Formula	Space group	Theory	Result
LiGaSnO4	Imma	r2SCAN	hole effective mass along [010] 0.66 mₑ
Ba4TiN4	P-1	r2SCAN	effective hole mass at 23 degrees from the direction perpendicular to the a–c plane 0.95 mₑ; hole effective mass at 12° from [101] 1.1 mₑ; hole effective mass at 26° from [10−1] 3.0 mₑ
2H-LiTaS2	-	r2SCAN	hole effective mass mh* in the (001) plane 0.56 mₑ; mh* (∥ c) 0.58 mₑ
Cs2CuBr3	C2/c	r2SCAN+rVV10	hole effective mass at 2° from [101] 4.7 mₑ; hole effective mass along [010] 12 mₑ; hole effective mass at 8° from [10−1] 47 mₑ
Rb2NaCoF6	Immm	r2SCAN+U	a-axis hole mass mh,a 8.9 mₑ
LiTlMoBr6	P-3	r2SCAN+U+rVV10	hole effective mass mh* in the (001) plane 4.4 mₑ; mh* (∥ c) 5.9 mₑ
Sr3AlAs3	Pnma	r2SCAN+rVV10	hole effective mass along [010] 0.27 mₑ; mh* (∥ c) 1.5 mₑ; a-axis hole mass mh,a 2.2 mₑ
Ca3NbN3	Cmcm	r2SCAN	mh* (∥ c) 0.21 mₑ; hole effective mass along [010] 26 mₑ
C20H24CdCl2N4O10	P-1	r2SCAN+rVV10	mh* (7° from a) 1.4 mₑ; hole effective mass at 15° from [01−1] 9.8 mₑ; hole effective mass at 15° from [1−1−1] 20 mₑ
Y2Mo2O7	I41/a	r2SCAN+U	hole effective mass mh* in the (001) plane 1.5 mₑ; mh* (∥ c) 4.9 mₑ
RaAgF4	I4/mcm	r2SCAN	hole effective mass mh* in the (001) plane 11 mₑ
BaCa3Se4	P4/mmm	r2SCAN+rVV10	hole effective mass mh* in the (001) plane 0.47 mₑ; mh* (∥ c) 2.2 mₑ
RbCdSb	P63/mmc	r2SCAN+rVV10	hole effective mass mh* in the (001) plane 0.22 mₑ; mh* (∥ c) 3.4 mₑ
Sr2HIO6	P1	r2SCAN	effective mass of holes at 5° to the b-axis 2.5 mₑ; hole effective mass at 5° from [10−1] 7.5 mₑ
CsTlHfF6	P312	r2SCAN	hole effective mass mh* in the (001) plane 7.0 mₑ; mh* (∥ c) 33 mₑ
Na2TlNbSe4	Fmm2	r2SCAN+rVV10	mh* (∥ c) 0.79 mₑ; a-axis hole mass mh,a 0.83 mₑ; hole effective mass along [010] 1.2 mₑ
SiO2	C2/m	r2SCAN	hole effective mass mh* at 4° from [001] 3.9 mₑ; effective hole mass along a direction tilted 4° from the normal to the b–c plane 8.3 mₑ; hole effective mass along [010] 30 mₑ
La5Re2O12	C2/m	r2SCAN	mh* (3° from a) 2.7 mₑ; hole effective mass along [010] 10 mₑ; hole mass 3° off the ab-plane normal 32 mₑ
In2S3 (indium(III) sulfide)	C2/m	r2SCAN	mh* (∥ c) 0.45 mₑ; mh* (⊥ bc plane) 7.4 mₑ; hole effective mass along [010] 20 mₑ
Ca4MnF10	R-3m	r2SCAN+U	hole effective mass mh* in the (001) plane 3.4 mₑ
(O2)Bi2F6	Cmce	r2SCAN+rVV10	a-axis hole mass mh,a 1.1 mₑ; mh* (∥ c) 1.7 mₑ; hole effective mass along [010] 6.2 mₑ
CsPtH2F8	P-1	r2SCAN	mh* (7° from a) 3.6 mₑ; effective hole mass at 11 degrees from the direction perpendicular to the a–c plane 12 mₑ
LiTlUS3	Cmcm	r2SCAN	a-axis hole mass mh,a 3.3 mₑ; mh* (∥ c) 6.6 mₑ; hole effective mass along [010] 15 mₑ
C4H18N2O9P2	P-1	r2SCAN+rVV10	mh* (9° from a) 6.1 mₑ; hole effective mass mh* at 6° from [001] 14 mₑ